Calculated properties

We ran r2SCAN+rVV10 on an isolated GaN(11-20) slab of 7 cation planes built from the P6_3mc wurtzite phase (clean slab) (remark: not checked against measurements; the k-mesh can miss a band edge) and found that its mean IE of the two faces is 6.10 eV, its electron affinity χ (two-surface average) is 3.96 eV and its calculated energy gap (counting any surface states) is 2.14 eV. When a t-HfO2 (100) slab in vacuum (P42/nmc, 8 cation layers) (3 adsorbed NH3 per face per 37 Å² surface unit cell, indices based on a 3.6 × 3.6 × 5.2 Å unit cell) is calculated with one-shot HSE06 on r2SCAN+rVV10 orbitals and geometries (remark: not checked against measurements; some molecules are loosely bound and turn easily; sensitive to the arrangement of H; the k-mesh can miss a band edge), the ionization energy of the surface with the higher vacuum level is 5.55 eV, the surface ionization potential on the side where the vacuum level lies lower is 5.49 eV, the electron affinity of the surface with the higher vacuum level is 0.81 eV, the EA (lower-vacuum-level face) is 0.75 eV and the calculated energy gap (counting any surface states) is 4.74 eV.